Calculated properties

r2SCAN run on La interstitial in a-AlN, charge +3, mean over cells' lowest sites (remark: this method missed its lab check; a learned potential made the glass) finished: minimum interatomic distance to La = 2.39 Å
r2SCAN run on Zr [P63/mmc], La replacing Zr at the I2 fault, (0001) plane, finished: dNN(La), site closest to fault plane = 3.263 Å, distance between La and its closest neighboring atom, far from the fault = 3.282 Å, relaxation volume far from the fault = 9.0 Å^3